| crystal | space group | case | lab value | method | remark | result |
|---|---|---|---|---|---|---|
| CO2 | Pbcn, no. 60 | P = 6 GPa | - | r²SCAN+D3(BJ)-ATM | - | conduction-band effective mass 0.91 m₀ |
| Co2Pt | P-3m1 | - | - | WC | - | atomic volume 12.4 Å³/atom |
| Y5Lu3Sb8 | R-3m, no. 166 | - | - | MACE-MPA-0 (machine-learned potential) | - | elastic modulus C44 48.85 GPa; polycrystalline Poisson's ratio ν (Hill average) 0.251; polycrystalline P-wave velocity 3.944 km s⁻¹; polycrystalline transverse sound velocity 2.275 km s⁻¹; elastic Debye temperature θ_D 243.7 K |
| CIN | Pmmn, no. 59 | - | - | evGW@r²SCAN | - | calculated lowest direct bandgap 8.352 eV |
| SnGe2Si2 | Imm2, no. 44 | - | - | LAK | - | calculated band-gap energy 0.49 eV |
| NiAs-type MoN | - | P = 1.5 GPa | MoN (hexagonal, ordered, P63mc) at ambient pressure: band gap 0 eV (a metal, no gap) | GGA-PBEsol | - | calculated band-gap energy 0.00 eV |
| Cs2KRbSe6 | Cm, no. 8 | - | - | r²SCAN | - | harmonic average of the effective mass of holes over crystal directions 2.465 m₀; isotropic shear modulus μ (Hill approximation) 7.89 GPa; Hill-averaged Young's modulus 20.07 GPa; polycrystalline Poisson's ratio ν (Hill average) 0.271; polycrystalline P-wave velocity 2.506 km s⁻¹ |
| Cu9Ni2Au | P4/mmm | - | - | EAM (force field) | - | atomic volume 12.1 Å³/atom |
| Ti2Ni4CdGa | P4/mmm, no. 123 | cell parameters taken from Ti2Ni4InGa | - | HSE | doubtful: it relaxed to a cell whose proportions differ from the given one's by over 8% | calculated band-gap energy 0.00 eV |
| FeNb2S6 | Cc, no. 9 | - | - | rVV10 | - | formation enthalpy -0.94 eV atom⁻¹ |
| Rh3MnAs4 | Pm, no. 6 | - | - | GGA-PBEsol | - | atomic volume 14.8 Å³/atom |
| Sb3Ga3N5As | P3m1, no. 156 | - | - | rev-vdW-DF2 | - | atomic volume 17.6 Å³/atom |
| ZrRuOsAl | F-43m | - | - | MACE-MPA-0 (machine-learned potential) | - | isotropic shear modulus μ (Hill approximation) 102.6 GPa; Hill-averaged Young's modulus 265.4 GPa; elastic modulus C11 373.3 GPa; elastic modulus C12 134.4 GPa; elastic modulus C44 92.69 GPa; polycrystalline Poisson's ratio ν (Hill average) 0.293 |
| cubic perovskite SrNbO3 | Pm-3m, no. 221 | +2% biaxial strain in (001), no Poisson relaxation | - | r²SCAN | - | average nearest-neighbor distance 2.209 angstrom; shortest O nearest-neighbour distance 2.019 angstrom; maximum distance from O to its first-shell neighbors 2.060 angstrom |
| Y5Cu4Ga | P4/mmm | at 4 GPa | - | GGA-PBEsol | - | atomic volume 19.5 Å³/atom |
| PtAu4Cu3 | Pmmm | on the lattice of NiAu4Cu3 | - | PET-OMat-S (machine-learned potential) | - | isotropic shear modulus μ (Hill approximation) 28.20 GPa; Hill-averaged Young's modulus 80.62 GPa; polycrystalline Poisson's ratio ν (Hill average) 0.430; polycrystalline P-wave velocity 3.716 km s⁻¹; polycrystalline transverse sound velocity 1.305 km s⁻¹; elastic Debye temperature θ_D 180.2 K |
| C6H10Br2N2Pt | P21/c, no. 14 | P = 4 GPa | - | rVV10 | - | harmonic average of the effective mass of holes over crystal directions 1.952 m₀ |
| C12H4Cl4S4 | P21/c | at 1 GPa | - | HSE06+D3(BJ) | - | calculated band-gap energy 3.21 eV |
| CoNi4Ag3 | P4mm | -1.5% biaxial strain in the (100) plane | - | MACE-MPA-0 (machine-learned potential) | - | atomic volume 13.5 Å³/atom |
| CaNi2Pd2In6 | Amm2, no. 38 | - | - | PET-OMat-S (machine-learned potential) | - | atomic volume 20.3 Å³/atom |
| K2AgBr7 | I4/mmm | - | - | WC | doubtful | harmonic average of the effective mass of holes over crystal directions 0.468 m₀ |
| SrCaTeO5 | Cm | - | - | r²SCAN | - | formation enthalpy -2.30 eV atom⁻¹ |
| NaAgI6 | P-1, no. 2 | (001)-plane biaxial strain: +0.75% | - | AM05 | doubtful: it relaxed to a cell whose proportions differ from the given one's by over 8% | conduction-band effective mass 0.85 m₀ |
| ScAgSe2 | C2/m, no. 12 | - | - | GGA-PBEsol | - | bulk modulus K 53 GPa |